Fe2PtPd (No. 139), neutral vacant palladium site, 32-atom cell, chemical potentials of the pure elements by SevenNet-l3i5 (machine-learned potential) → formation energy 1.94 eV
ordered HgSe0.25Te0.5S0.25 (No. 6) by PET-OMat-S (machine-learned potential) → volume 32.7 Å³/atom